Computed values

| crystal | space group | case | functional | remark | result |
|---|---|---|---|---|---|
| Na2Zn2SiSe | P4mm | - | HSE06@PBE | - | theoretical smallest direct gap 1.068 eV |
| Mg2Pd3O8 | P6_3mc | - | rSCAN | - | theoretical smallest direct gap 1.090 eV |
| ordered Ge0.1Si0.9 | I-4 | (001) biaxial strain, ε∥ = -2.4%, ε⊥ = 0 | DFT (PBE) | - | theoretical smallest direct gap 1.005 eV |
| W2CrO9 | P4/mmm | using the W2MoO9 cell parameters | DFT (r2SCAN) | - | density of states within about 0.4 eV of the Fermi level 0.410 states/eV per atom; largest spin moment on one atom 1.656 μB |
| ordered ZnS0.5Se0.5 | Cm | (100) biaxial strain, ε∥ = +1%, ε⊥ = 0 | Stillinger-Weber (force field) | - | energy relative to the unstrained cell 2.527 meV/atom; mean in-plane stress, positive in tension 1.864 GPa |
| InGa3Al4N8 | Cm | - | DFT (PBEsol) | - | mean electron effective mass 0.23 m_e |
| Fe2H3P3O9 | P6_3/m | - | DFT (PBE) | not the ground state; doubtful | hole mass (harmonic mean over directions) 4.604 m_e |
| PbSrHfSnO6 | Pmmm | - | vdW-DF-cx | - | mean electron effective mass 0.46 m_e |